DFT results

rev-vdW-DF2 run on ReWZr2S8 (#25) finished: near-Fermi-level density of states (DOS, window half-width ≈ 0.4 eV) = 0.435 states/eV per atom
GGA-PBEsol run on Mn2CaO5 (#59), on the lattice of CaV2O5 finished: near-Fermi-level density of states (DOS, window half-width ≈ 0.4 eV) = 0.242 states/eV per atom, spin polarization near the Fermi level = 62.17 %, largest on-site spin moment = 2.531 μB
r²SCAN run on RuPbO3 (#62) finished: near-Fermi-level density of states (DOS, window half-width ≈ 0.4 eV) = 0.354 states/eV per atom, spin polarization near the Fermi level = -65.80 %, largest on-site spin moment = 1.211 μB
HSE run on Y4SiPTeSe (Imma), C2/m order with 50% unlike pairs finished: near-Fermi-level density of states (DOS, window half-width ≈ 0.4 eV) = 0.239 states/eV per atom